crystal  space group  method  result
scheelite-type BaWO₄  I4₁/a  r2SCAN  lattice thermal conductivity in its best direction at 300 K by the Boltzmann equation in r2SCAN 2.63 W/(m K)
orthorhombic Ag₂SbTe₃  Immm  r²SCAN+rVV10  volume 26.4 Å³ per atom